DFT results

compound	symmetry	method	remark	ΔH_f [eV per atom]
ScInN2	R3m	PET-OMat-S+D3(BJ) (machine-learned potential)	-	-0.89
Hf3S5Se	P3m1	PBE+D3(BJ)	-	-1.63
TiSnS2Se2	P3m1, trigonal	PBE+D3(BJ)	-	-0.82
TaSiC2	P6_3mc, hexagonal	r²SCAN	doubtful: it includes the strain energy of another functional's geometry	-0.01